- Li adatom on freestanding 1H-MoS2 (monolayer) with one Mo atom substituted by Nb: r2SCAN+rVV10 (remark: not checked against measurements) barrier to pass through the sheet from where it lands 5.54 eV
- one Hf atom on free-standing graphene with a four-atom hole (one C and its three neighbours) whose 6 rim atoms each carry one H: HSE06+rVV10 on r2SCAN+rVV10 geometries (remark: not checked against measurements; assumes that the spin changes freely; leaving the opening costs more) barrier to pass through the sheet from where it lands 0.15 eV